DFT results

HZO (HfZrO4) (Pc), complex of a missing O atom and substitutional Y on the Hf site, an ordered alloy, in its lowest form at each charge by r²SCAN (remark: not checked against measurements) → minimum eigenvalue of the elastic dipole tensor P(q = -1), electron chemical potential at the VBM (positive for a defect that expands the host) 4.0 eV, intermediate principal component of the defect elastic dipole in charge state -1, Fermi energy at the valence-band maximum, positive for a defect that expands the host 7.2 eV, maximum eigenvalue of the elastic dipole tensor P_ij for q = -1 and E_F = E_VBM (positive = expansive) 10.4 eV
β-gallium oxide (C2/m), complex of substitutional Zn on the Ga site and substitutional Li on the Ga site, in its lowest form at each charge by DD-r²SCAN (remark: the supercell may bias an open shell's anisotropy; not checked against measurements) → algebraically smallest eigenvalue of P_ij, the elastic dipole tensor, in the 0 charge state (positive if the crystal expands) -0.4 eV, median of the three elastic dipole tensor eigenvalues for the defect with charge 0 (positive when the crystal tends to expand) 6.7 eV, largest eigenvalue of the defect force-dipole tensor at charge 0 (positive when the defect expands the lattice) 17.8 eV
theta-Al2O3 (C2/m), F on O's site next to Hf on Al's site, in its lowest form at each charge by r²SCAN (remark: not checked against measurements) → algebraically smallest eigenvalue of P_ij, the elastic dipole tensor, in the 0 charge state (positive if the crystal expands) 10.8 eV, median of the three elastic dipole tensor eigenvalues for the defect with charge 0 (positive when the crystal tends to expand) 14.7 eV, largest eigenvalue of the defect force-dipole tensor at charge 0 (positive when the defect expands the lattice) 23.7 eV
monoclinic hafnium oxide, complex of an interstitial H atom and substitutional Ca on the Hf site, in its lowest form at each charge by DD-r²SCAN (remark: not checked against measurements) → minimum eigenvalue of the elastic dipole tensor P(q = -1), electron chemical potential at the VBM (positive for a defect that expands the host) 6.6 eV, intermediate principal component of the defect elastic dipole in charge state -1, Fermi energy at the valence-band maximum, positive for a defect that expands the host 8.8 eV, maximum eigenvalue of the elastic dipole tensor P_ij for q = -1 and E_F = E_VBM (positive = expansive) 17.9 eV